First-principles data

amorphous In-Ga-Zn oxide (In:Ga:Zn = 3:2:1), O atom (bonded to 1 In and 2 Ga; to 2 In and 2 Ga without the defect; 3.04 Å from the defect) at an O vacancy holding one H (charge -1; as H on metal; the missing O was bonded to 1 In, 1 Ga and 1 Zn; nearest metals In at 1.7 Å, Ga at 1.8 Å, Ga at 2.7 Å, Ga at 3.1 Å and In at 3.7 Å) by DFT-r2SCAN (remark: not checked against measurements; a learned potential made the glass; metals trap two of the electrons, and in HSE06 such forms are almost never as stable as charge +1; includes a lasting rearrangement of the glass; without the cell's charged background, about 0.2 eV higher per unit of positive charge; with the core hole its sign may differ) => initial-state O 1s binding-energy shift (relative to its element's mean in the defect-free film) -0.39 eV, initial-state O 1s binding-energy shift (relative to the same atom without the defect) -0.36 eV
amorphous InGaO_x (In/Ga = 1/5), O atom (bonded to 1 In and 2 Ga; 3.22 Å from the defect) at an O vacancy (charge 0; the missing O was bonded to 3 Ga; nearest metals Ga at 1.5 Å, Ga at 1.7 Å, Ga at 1.9 Å, Ga at 3.6 Å and Ga at 3.6 Å) by DFT-r2SCAN (remark: not checked against measurements; a learned potential made the glass; with the core hole its sign may differ) => initial-state O 1s binding-energy shift (relative to its element's mean in the defect-free film) -0.09 eV, initial-state O 1s binding-energy shift (relative to the same atom without the defect) -0.03 eV
amorphous InZnO_x (In/Zn = 2/1), O atom (bonded to 4 In; 3.50 Å from the defect) at interstitial H (charge +1; as a hydroxyl; nearest metals Zn at 2.5 Å, In at 2.6 Å, In at 2.6 Å, Zn at 2.7 Å and In at 2.8 Å) by DFT-r2SCAN (remark: not checked against measurements; a learned potential made the glass; without the cell's charged background, about 0.2 eV higher per unit of positive charge; with the core hole its sign may differ) => initial-state O 1s binding-energy shift (relative to its element's mean in the defect-free film) 0.07 eV, initial-state O 1s binding-energy shift (relative to the same atom without the defect) 0.35 eV
amorphous GaZnO_x (Ga/Zn = 1/1), O atom (bonded to 3 Ga and 1 Zn; to 3 Ga without the defect; 3.84 Å from the defect) at an O vacancy (charge +2; the missing O was bonded to 2 Ga and 1 Zn; nearest metals Ga at 2.0 Å, Ga at 2.1 Å, Zn at 2.1 Å, Ga at 2.2 Å and Ga at 3.2 Å) by DFT-r2SCAN (remark: not checked against measurements; a learned potential made the glass; includes a lasting rearrangement of the glass; without the cell's charged background, about 0.2 eV higher per unit of positive charge; with the core hole its sign may differ) => initial-state O 1s binding-energy shift (relative to its element's mean in the defect-free film) 0.80 eV, initial-state O 1s binding-energy shift (relative to the same atom without the defect) 0.41 eV